crystal & symmetry & functional & remark & minimum first-shell distance around P [Å] & maximum first-shell bond length around phosphorus [Å] \\
\hline
cadmium tetraphosphide & P2₁/c & PBEsol & - & 2.186 & 2.268 \\
In₄GaAlP₆ & Cm & PBEsol & - & 2.391 & 2.533 \\
silver orthophosphate & C2/c & PBE & - & 1.565 & 1.568 \\
cristobalite-like boron phosphate & - & r²SCAN & doubtful & 1.527 & 1.527 \\
B₆N₅P & Cm & r²SCAN & - & 1.790 & 1.846 \\
Na₃MnCPO₇ & P2₁/m & PBEsol & - & 1.547 & 1.562 \\
In2AlPSb2 & Cm & PBE & - & 2.434 & 2.659 \\
In₃NPAs & Cm & PBE & - & 2.554 & 2.589 \\
Al3NPSb & Cm & r²SCAN & - & 2.349 & 2.403 \\
CsH2PO4 & P21 & PBEsol & - & 1.517 & 1.575 \\
lithium iron(III) pyrophosphate & P2₁ & PBE & not the ground state & 1.521 & 1.626 \\
Mn2PBr & Cm & PBE & - & 2.327 & 2.473 \\